Simulation summary

1. Cu₂RhMg₃, (110)-oriented slab, ~9 Å thick, outermost Mg replaced by Ag: DFT-HSE06 calculated energy gap 0.00 eV
2. Mg2LaPd (Cmcm), (001) surface, 12.4 Å film: DFT-r2SCAN calculated energy gap 0.00 eV
3. Y2Pt2In3 (C2/m), (001) surface, 20.3 Å film: v2-sregTM density of states within about 0.2 eV of the Fermi energy 0.636 states/eV per atom
4. wurtz-stannite HgCu₂SiS₄, vanadium dopant on a Si site, 1 in every 4 substituted: DFT-PBEsol net spin magnetic moment per cell 1 μB, maximum local spin moment 0.844 μB
5. Cr3Si-type AlNb₃, Au dopant on a Nb site, 1 in every 24 substituted: DFT-PBEsol substitutional energy -0.69 eV
6. Ni₂Pt₃Co (C2/m), (100) face, 6.5 Å slab: rev-vdW-DF2 work function Φ 5.49 eV
7. LaCoPbGeSi (Imm2): MACE-MPA-0 (machine-learned potential) Voigt–Reuss–Hill shear modulus 17.10 GPa, Young's modulus E in the Hill approximation 47.54 GPa, enthalpy of mixing ΔH_mix from the I4mm end members LaCoGe₂Si and LaCoPb₂Si 73.55 meV/atom, VRH Poisson's ratio 0.390, polycrystalline P-wave velocity 3.448 km s⁻¹, polycrystalline shear wave velocity 1.462 km s⁻¹
8. Z phase (CrTaN), (100) face, 12.0 Å slab: DFT-PBEsol work function Φ 4.31 eV